Simulation summary

Calculations on gaseous BH(SiMe3) (name: hydrido(trimethylsilyl)boron) with ωB97M-V//ωB97X-D3(BJ) (remark: not checked against measurements) yield an adiabatic ionization energy of 6.79 eV.
With ωB97M-V//ωB97X-D3(BJ), we obtain for gaseous MnMe (name: methylmanganese) (remark: not checked against measurements; a ground state's spin is unsure) an adiabatic ionization energy of 6.59 eV, a vertical electron affinity of 0.96 eV and an adiabatic electron affinity of 0.99 eV.
With B2GP-PLYP-D3(BJ)//ωB97X-D3(BJ), we obtain for gaseous CFClI2 (name: chlorofluorodiiodomethane) (remark: not checked against measurements) an adiabatic ionization energy (the cation is rearranged) of 9.26 eV, a vertical electron affinity of 0.88 eV, an adiabatic electron affinity of 1.72 eV and an anion vertical detachment energy of 2.59 eV.
Calculations on gaseous TiCl2Br (name: bromodichlorotitanium) with ωB97M-V//ωB97X-D3(BJ) (remark: not checked against measurements; unsure, as CCSD(T) disagrees) yield an adiabatic ionization energy of 9.09 eV.
With CCSD(T)//ωB97X-D3(BJ), we obtain for gaseous ZrCl(OH) (name: chloro(hydroxo)zirconium) (remark: not checked against measurements; a ground state's spin is unsure) an adiabatic ionization energy of 6.72 eV, a vertical electron affinity of 1.04 eV and an adiabatic electron affinity of 1.15 eV.
With ωB97M-V//ωB97X-D3(BJ), we obtain for gaseous ScCl2(CO) (name: carbonyldichloroscandium) (remark: not checked against measurements) an adiabatic ionization energy of 7.13 eV.
Calculations on gaseous tBuNH2 (name: tert-butylamine) with r2SCAN-D4//ωB97X-D3(BJ) yield an adiabatic ionization energy of 8.26 eV.
With r2SCAN-D4//ωB97X-D3(BJ), we obtain for gaseous Co(CO)(NO)(PH3) (name: carbonyl(nitrosyl)(phosphine)cobalt) (remark: not checked against measurements) an adiabatic ionization energy of 7.26 eV, a vertical electron affinity of 0.98 eV and an adiabatic electron affinity of 1.39 eV.
With r2SCAN-D4//ωB97X-D3(BJ), we obtain for gaseous B(CF3) (name: (trifluoromethyl)boron) an adiabatic ionization energy of 9.71 eV.
Calculations on gaseous CF3CCF2 with ωB97M-V//ωB97X-D3(BJ) (remark: not checked against measurements) yield an adiabatic ionization energy (the cation is rearranged) of 7.62 eV.
With B2GP-PLYP-D3(BJ)//ωB97X-D3(BJ), we obtain for gaseous MoO2Cl2(NMe3) (name: dichlorodioxo(trimethylamine)molybdenum) (remark: not checked against measurements) an adiabatic ionization energy (the cation is in loosely held pieces) of 8.32 eV, a vertical electron affinity of 1.33 eV, an adiabatic electron affinity of 1.97 eV and an anion vertical detachment energy of 2.15 eV.
With ωB97M-V//ωB97X-D3(BJ), we obtain for gaseous GaH2(NMe2) (name: (dimethylamido)dihydridogallium) (remark: not checked against measurements) an adiabatic ionization energy of 7.87 eV.
With ωB97M-V//ωB97X-D3(BJ), we obtain for gaseous C9H12 (SMILES CC1=C(C)C(C)=C(C)[C]1) (remark: not checked against measurements; a ground state's spin is unsure) an adiabatic ionization energy of 7.18 eV.
With CCSD(T)//ωB97X-D3(BJ), we obtain for gaseous ZrF2Cl2 (name: dichlorodifluorozirconium) (remark: not checked against measurements) an adiabatic ionization energy of 11.52 eV, a vertical electron affinity of 0.21 eV, an adiabatic electron affinity of 1.14 eV and an anion vertical detachment energy of 2.12 eV.
Calculations on gaseous CoF2(NH2) (name: amidodifluorocobalt) with B2GP-PLYP-D3(BJ)//ωB97X-D3(BJ) (remark: not checked against measurements; a ground state's spin is unsure) yield an adiabatic ionization energy of 10.09 eV.
With B2GP-PLYP-D3(BJ)//ωB97X-D3(BJ), we obtain for gaseous Co(MeCp) (name: (methylcyclopentadienyl)cobalt) (remark: this method's mean absolute error is over its lab check's limit) an adiabatic ionization energy of 6.88 eV.
Calculations on gaseous RhH (name: rhodium monohydride) with B2GP-PLYP-D3(BJ)//ωB97X-D3(BJ) (remark: not checked against measurements) yield an adiabatic ionization energy of 8.47 eV.
Calculations on gaseous NbF4(NHMe) (name: tetrafluoro(methylamido)niobium) with B2GP-PLYP-D3(BJ)//ωB97X-D3(BJ) (remark: not checked against measurements; the ion is at best metastable) yield an adiabatic ionization energy of 9.32 eV.
With ωB97M-V//ωB97X-D3(BJ), we obtain for gaseous Ge(GeH3)Cl2 (name: dichloro(germyl)germanium) (remark: not checked against measurements) an adiabatic ionization energy of 7.46 eV.
Calculations on gaseous Zr(NH2)(NMe2) (name: amido(dimethylamido)zirconium) with ωB97M-V//ωB97X-D3(BJ) (remark: not checked against measurements; a ground state's spin is unsure; spin-contaminated) yield an adiabatic ionization energy of 5.67 eV, a vertical electron affinity of 0.30 eV and an adiabatic electron affinity of 0.45 eV.
Calculations on gaseous Hf(SiMe3)(OMe)2 (name: dimethoxo(trimethylsilyl)hafnium) with ωB97M-V//ωB97X-D3(BJ) (remark: not checked against measurements) yield an adiabatic ionization energy of 5.63 eV.
Calculations on gaseous LaCl2I (name: dichloroiodolanthanum) with PBE0-D3(BJ)//ωB97X-D3(BJ) (remark: not checked against measurements) yield an adiabatic ionization energy of 8.99 eV and an adiabatic electron affinity of 1.64 eV.
With B2GP-PLYP-D3(BJ)//ωB97X-D3(BJ), we obtain for gaseous CrCp2 (name: bis(cyclopentadienyl)chromium) (remark: this method's mean absolute error is over its lab check's limit) an adiabatic ionization energy of 5.36 eV.
With r2SCAN-D4//ωB97X-D3(BJ), we obtain for gaseous Hacnac (name: 4-methylamino-3-penten-2-one) an adiabatic ionization energy of 7.50 eV.
Calculations on gaseous MoCp(CO) (name: carbonyl(cyclopentadienyl)molybdenum) with B2GP-PLYP-D3(BJ)//ωB97X-D3(BJ) (remark: this method's mean absolute error is over its lab check's limit; a ground state's spin is unsure; spin-contaminated) yield an adiabatic ionization energy of 6.48 eV.
With B2GP-PLYP-D3(BJ)//ωB97X-D3(BJ), we obtain for gaseous Mo(EtCp)(CO) (name: carbonyl(ethylcyclopentadienyl)molybdenum) (remark: this method's mean absolute error is over its lab check's limit; spin-contaminated) an adiabatic ionization energy of 6.29 eV.
Calculations on gaseous OsOCl (name: chlorooxoosmium) with ωB97M-V//ωB97X-D3(BJ) (remark: not checked against measurements; a ground state's spin is unsure) yield an adiabatic ionization energy of 9.41 eV.
Calculations on gaseous IrBr3 (name: iridium tribromide) with r2SCAN-D4//ωB97X-D3(BJ) (remark: not checked against measurements; a ground state's spin is unsure) yield an adiabatic ionization energy of 8.81 eV, an adiabatic electron affinity of 3.08 eV and an anion vertical detachment energy of 3.21 eV.
With PBE0-D3(BJ)//ωB97X-D3(BJ), we obtain for gaseous NiI(NH2) (name: amidoiodonickel) (remark: not checked against measurements; a ground state's spin is unsure) an adiabatic ionization energy (the cation is rearranged) of 9.16 eV.
Calculations on gaseous CdMe2 (name: dimethylcadmium) with B2GP-PLYP-D3(BJ)//ωB97X-D3(BJ) (remark: not checked against measurements) yield an adiabatic ionization energy of 8.48 eV.
With ωB97M-V//ωB97X-D3(BJ), we obtain for gaseous AlFI (name: fluoroiodoaluminium) an adiabatic ionization energy of 7.70 eV.
Calculations on gaseous PH2F (name: fluorophosphine) with ωB97M-V//ωB97X-D3(BJ) (remark: not checked against measurements) yield an adiabatic ionization energy of 9.99 eV.